First-principles data

| Formula | System | Theory | Remark | E_ads (negative for stable adsorption) [eV] |
|---|---|---|---|---|
| Me2S adsorbed on α-cristobalite SiO2(101) with 4.9 single silanols per nm² | coverage 0.61 per nm², intact | HSE06-D3//r2SCAN+rVV10 | the same calculation in r2SCAN+rVV10 missed its lab check | -0.68 |
| AlMe2Cl adsorbed on Si(110) with one H on each top Si atom | 0.80 intact molecules per nm² | rev-vdW-DF2//r2SCAN+rVV10 | not checked against measurements; counts from the monomer, though the vapour can be largely dimers | -0.48 |